Calculated properties

Q: What does LDA give for a P_Si center (site 5 of 5) in Si₅C₃Ge₂ (Cm) (1 of 15 replaced) (remark: doubtful: it includes the strain energy of another functional's geometry)?
A: The energy of substitution is 0.21 eV.

Q: What does r²SCAN give for Ti substituting for Hf (site 2 of 2) in Hf2ZrSe3Te3 (P3m1) (1 in 8) (remark: doubtful: it includes the strain energy of another functional's geometry)?
A: The energy of substitution is 0.75 eV.

Task: estimate the LDA result for a Se_Cl center in Ac₂O₂BrCl (P4mm) (1 of 4 replaced) (remark: doubtful: it includes the strain energy of another functional's geometry).
Answer: energy of substitution 3.41 eV

Task: estimate the r²SCAN result for a Ge_As center in strontium copper nickel arsenide (SrCuNiAs₂) (I4̄m2) (1 of 10 replaced) (remark: doubtful: it includes the strain energy of another functional's geometry).
Answer: energy of substitution 0.38 eV

Task: estimate the LDA result for In substituting for Sn in SnSi3CGe3 (Pmm2) (1 in 4) (remark: doubtful: it includes the strain energy of another functional's geometry).
Answer: energy of substitution -0.18 eV

Task: estimate the GGA-PBE result for a Cd_Mg center in CsCl-type MgAg (1 of 16 replaced).
Answer: energy of substitution 0.33 eV

Task: estimate the GGA-PBE result for a Bi_Te center in a sheet of Sb₂Se₂Te (1 of 7 replaced).
Answer: energy of substitution 1.24 eV

Q: What does PET-OMAD-S (machine-learned potential) give for I substituting for S (next to 3 Mo) in TaMoS4 (P-6m2) (1 in 36) (remark: doubtful: it includes the strain energy of another functional's geometry)?
A: The energy of substitution is 1.27 eV.

Task: estimate the AM05 result for a Cd_Li center in cesium lithium chloride (CsLi₂Cl₃) (Cmcm) (1 of 8 replaced) (remark: doubtful: it includes the strain energy of another functional's geometry).
Answer: energy of substitution 3.46 eV

Q: What does r2SCAN+D3(BJ)-ATM give for a N_O center (site 2 of 4) in yttrium tantalum oxide (YTaO₄) (P2₁) (1 of 16 replaced) (remark: doubtful: it includes the strain energy of another functional's geometry)?
A: The energy of substitution is 5.17 eV.

Task: estimate the PW91 result for an In_Ga center (site 1 of 4) in Ga₆AsSb₅ (Pmm2) (1 of 12 replaced) (remark: doubtful: it includes the strain energy of another functional's geometry).
Answer: energy of substitution 0.17 eV

Q: What does r²SCAN give for an Al_Ga center (site 2 of 3) in Y₂CuGa₈ intermetallic (Cmmm) (1 of 24 replaced)?
A: The energy of substitution is 0.22 eV.